r2SCAN gives Co at infinite dilution in Nb3B2 (space group P4/mbm) a solution enthalpy ΔH_sol of cobalt of 0.60 eV, a heat of solution of cobalt at its solubility limit of 0.69 eV and a ΔV_rel(Co) of -5.9 Å3.
PBEsol predicts that Sc3ZrO (space group Cm) has a mass density of 4.36 g/cm³, an E_hull (compound itself excluded from the hull) of 41 meV per atom and a DOS at the Fermi level of 1.17 per eV per atom.
HSE06 predicts that tetragonal double perovskite Sr2GaSbO6 has an electron Fermi-surface complexity factor calculated with the HSE06 hybrid functional of 1, a HSE06 electron effective mass along the lightest direction of 0.27 m_e, a largest principal electron effective mass (HSE06) of 0.31 m_e, an assured HSE06 conduction-band complexity factor of 1, an assured electron DOS mass mde calculated with the HSE06 hybrid functional of 0.29 m_e and a minimum direct CB1–CB2 splitting near the CBM (HSE06, up to 5 eV) of 3.94 eV.
r2SCAN predicts that BaMn2P2 (space group I4/mmm) has a calculated minimum direct band gap of 0.59 eV and a calculated band gap with SOC of 0.46 eV.
r²SCAN+U predicts that LuNiO3 (space group P21/c) has a heat of formation of -2.48 eV/atom.
r2SCAN gives InGaAsP (space group R3m) a Young's modulus of elasticity of 98 GPa.
HSE06 gives Be2GeSiN4 (space group Pc) a calculated band gap of 6.10 eV.
r²SCANh gives Ag16ScGa15Te8S24 (space group P1) a calculated band gap with SOC of 2.00 eV, a mass density of 5.05 g/cm³ and an E_hull (compound itself excluded from the hull) of 41 meV per atom.
r2SCAN gives CuInSnSe4 (space group I-4) a shear modulus μ of 18 GPa and a Young's modulus of elasticity of 46 GPa.
PBEsol gives the (230) wurtzite-stannite Ag2HgSnSe4 surface a specific surface energy of 0.23 J m⁻².
r2SCAN gives the (111) HfZr4N surface (space group C2/c) a specific surface energy of 1.91 J m⁻².
r²SCAN+rVV10 gives Al4SnSb2Te (space group I-42m) a mass density of 4.19 g/cm³, an E_hull (compound itself excluded from the hull) of 42 meV per atom and a cohesive energy of 3.50 eV/atom.
the study of doping limits (r²SCAN+rVV10, against HSE06's band edges) gives LiSrB3S6 (space group Cc) a CBM energy minus n-type Fermi-level pinning energy of 1.01 eV and an EF − EV at the p-type doping limit of 1.15 eV.
r2SCAN predicts that TaSi (space group Cmcm) has a mass density of 11.48 g/cm³, an E_hull (compound itself excluded from the hull) of 139 meV per atom, a cohesive energy of 6.75 eV/atom and a DOS at the Fermi level of 0.47 per eV per atom.
r2SCAN gives Y3BiTe2 (space group Immm) a magnetic moment per atom of 0.00 μB/atom.
r2SCAN gives the (001) Ba5Ga4Se10 surface (space group Cmme) a specific surface energy of 0.40 J m⁻².
RPBE gives Ta3Nb13 (space group Amm2) a DFT (RPBE) adsorption energy for H* of -0.84 eV.
r2SCAN gives Ti3Ga2O (space group P4132) a V/N of 13.2 Å³ per atom.
r2SCAN predicts that SrMgGe (space group Pnma) has a heat of formation of -0.63 eV/atom.
r2SCAN predicts that Sr3CaTi4O12 (space group C2) has a mass density of 4.85 g/cm³, an E_hull (compound itself excluded from the hull) of 10 meV per atom and a cohesive energy of 6.46 eV/atom.
Experimentally, Bi2GeTe4 (R-3m) has a formation enthalpy of -114 kJ/mol. r²SCANh predicts that Bi2GeTe4 (space group R-3m) has a heat of formation of -0.18 eV/atom.
Experiment gives ZnSnO3 (R3c) a band gap of 3.4 eV. HSE06 gives LiNbO3-type ZnSnO3 (space group R3c) a calculated minimum direct band gap of 3.21 eV and a calculated band gap with SOC of 3.20 eV.
r2SCAN predicts that Li24AgNb7O32 (space group R3m) has a mass density of 4.03 g/cm³, an E_hull (compound itself excluded from the hull) of 21 meV per atom and a cohesive energy of 5.20 eV/atom.
r2SCAN predicts that ThPdSi (space group P63mc) has a heat of formation of -0.99 eV/atom.